Bi2Sn2O7 in C2/m by DFT-PBEsol => hole effective mass (harmonic mean over directions) 1.502 m_0
SnPb3Cl8 in Cm by DFT-r2SCAN => hole effective mass (harmonic mean over directions) 2.717 m_0, highest zone-center phonon frequency of the computed cell 214.2 cm^-1, mixing energy relative to PbCl2 and SnCl2 in the P21/m structure 3.142 meV/atom
BaAs2Te4 in R-3m by r2SCAN+rVV10 => hole effective mass (harmonic mean over directions) 0.300 m_0
CsNa2ScCl6 in R3 by DFT (LDA) => hole effective mass (harmonic mean over directions) 2.460 m_0
MgN6 in Fddd by DFT-r2SCAN (remark: doubtful) => hole effective mass (harmonic mean over directions) 3.580 m_0
BaMgSO in Cmcm by DFT-HSE06 => hole effective mass (harmonic mean over directions) 0.791 m_0
Tl2SrPb2Se4 in C2/m by DFT-PBEsol => hole effective mass (harmonic mean over directions) 0.390 m_0, arithmetic mean of the Voigt and Reuss shear moduli 6.90 GPa, aggregate Young's modulus Y (VRH) 18.86 GPa, Poisson's ratio (Voigt–Reuss–Hill average) 0.368, polycrystalline longitudinal sound velocity 2.111 km s⁻¹
Rb2PdSeS in C2/m by DFT (LDA) => hole effective mass (harmonic mean over directions) 1.308 m_0, mixing energy relative to Rb2PdS2 and Rb2PdSe2 in the Immm structure 5.036 meV/atom